In experiments on WO3 (P21/c), the density is 7.16 g/cm³ (crystalline, approximate) and the cohesive energy is 2439.8 kJ/mol (atomisation enthalpy at 298 K).
Q: What does r2SCAN give for WO3 in P6?
A: The density is 6.73 g/cm³, the energy above competing phases is 10 meV/atom and the cohesive energy is 6.43 eV/atom.

Q: What does r2SCAN give for MgSnSb2 in I-42d?
A: The density is 4.61 g/cm³, the energy above competing phases is 6 meV/atom and the cohesive energy is 2.73 eV/atom.

Q: What does r2SCAN give for KMoF4 in P21/c?
A: The density is 3.71 g/cm³, the energy above competing phases is 12 meV/atom and the cohesive energy is 4.47 eV/atom.

Task: estimate the r2SCAN result for BaSr3O4 in R-3.
Answer: density 5.30 g/cm³, energy above competing phases 19 meV/atom and cohesive energy 5.25 eV/atom

Task: estimate the r2SCAN+D4 result for Al2Ti2N in P-3m1.
Answer: density 4.01 g/cm³, energy above competing phases 129 meV/atom and states at Fermi level 0.66 per eV per atom

Task: estimate the r2SCAN result for Sn2PbSr in R-3m.
Answer: density 7.25 g/cm³, energy above competing phases 40 meV/atom, cohesive energy 3.20 eV/atom and states at Fermi level 0.42 per eV per atom

Q: What does r2SCAN give for CuLaSi2 in Cmcm?
A: The density is 5.73 g/cm³, the energy above competing phases is 15 meV/atom, the cohesive energy is 4.94 eV/atom and the states at Fermi level is 0.26 per eV per atom.

Q: What does r2SCAN give for BeMgSi2N4 in Pmn2_1?
A: The density is 3.22 g/cm³, the energy above competing phases is 64 meV/atom and the cohesive energy is 5.57 eV/atom.